Simulation summary

Crystal	Symmetry	Case	Method	Remark	Result	experiment
LaB6 (lanthanum hexaboride)	#221	(111)-oriented surface, 9.5 Å slab	DFT-PBE	doubtful: it includes the strain energy of another functional's geometry	surface energy 1.53 J/m2	-
InAlGaAs3	#20	(110)-oriented surface, 16.5 Å slab	HSE06@PBE	-	electron affinity 4.19 eV	-
RuCoAl2	P4/mmm	(110) surface, 8.2 Å film	DFT (LDA)	-	density of states within about 0.2 eV of the Fermi level 0.997 states/eV per atom	-
In2PBr	Pmn21	-	PET-OMat-S+D3(BJ) (machine-learned potential)	-	shear modulus (Hill average) 11.30 GPa; Young's modulus (Hill average) 27.52 GPa; Poisson's ratio (Hill average) 0.218	-
CaNi2Si	#194	(10-10)-oriented surface, 10.3 Å slab	DFT-PBE	-	work function 3.62 eV	-
Ag2SnTe3	#44	(100)-oriented surface, 6.8 Å slab	SevenNet-0 (machine-learned potential)	-	surface energy 0.15 J/m2	-
WMoN2	#25	-	DFT-PBEsol	without LO-TO splitting	highest zone-center phonon 586 cm-1	-
HgZnSeTe	#156	(11-20)-oriented surface, 8.6 Å slab	LAK	-	ionization potential 5.65 eV	-
LaPd2Sb2	P4/nmm	-	PET-OMat-S (machine-learned potential)	-	volume 23.3 Å³/atom	-
tetragonal barium tin tetrafluoride	-	-	PBE+D3(BJ)	-	lattice constant a 4.405 Å	a = 4.356, c = 11.289 Å (tetragonal)
L12 Ag3In	-	(111)-oriented surface, 9.6 Å slab	DFT-PBE	-	density of states within about 0.2 eV of the Fermi level 0.390 states/eV per atom	-
K4SeTe	#166	-	MACE-MPA-0 (machine-learned potential)	without LO-TO splitting	highest zone-center phonon 125 cm-1	-
W	Pm-3n	(111) surface, 8.4 Å film	DFT-PBEsol	-	density of states within about 0.2 eV of the Fermi level 0.904 states/eV per atom	-
stishovite (silicon(IV) oxide)	-	(100)-oriented surface, 8.4 Å slab	HSEsol	-	electron affinity 3.48 eV	SiO2 (phase not stated): electron affinity 0.9 eV
Te (tellurium)	#152	(0001)-oriented surface, 6.0 Å slab	DFT-r2SCAN	-	surface energy 0.29 J/m2	-
Hf2TeSe3	P-3m1	Nb substituting for Hf (next to 4 Se and 2 Te), 25% Nb	r2SCAN+D3(BJ)	-	lattice constant a 7.449 Å; lattice constant c 6.418 Å; mean distance from the doped site to its 6 nearest neighbours 2.690 Å; change in volume per atom -3.926 %	-